Be4Te3Se [I-42m], temperature: 300 by r2SCAN+rVV10 => lattice thermal conductivity κL in the c direction at 300 K from the phonon BTE with the r2SCAN functional 41.13 W m⁻¹ K⁻¹
Li7NbO6 [P1], temperature: 300 by r2SCAN => lattice thermal conductivity κL in the c direction at 300 K from the phonon BTE with the r2SCAN functional 3.25 W m⁻¹ K⁻¹
Zn₃BeTe₄ [I-42m], temperature: 300, grain: 50 by r2SCAN => lattice thermal conductivity κL in the c direction at 300 K from the phonon BTE with the r2SCAN functional 13.59 W m⁻¹ K⁻¹, fraction of bulk lattice thermal conductivity retained at a grain size of 50 nm at 300 K (r2SCAN) 27.3 %
BaGa₂Se₄ [P1], temperature: 300 by r2SCAN => lattice thermal conductivity κL in the c direction at 300 K from the phonon BTE with the r2SCAN functional 0.93 W m⁻¹ K⁻¹